Formula	Space group	Theory	Result
double perovskite Ba2MnO6W	-	HSE06	computed least direct gap 3.33 eV; density 7.34 g/cm³; energy above competing phases -45 meV/atom
La$_{2}$Mn$_{2}$O$_{3}$S$_{2}$	I4/mmm	HSE06	computed least direct gap 3.20 eV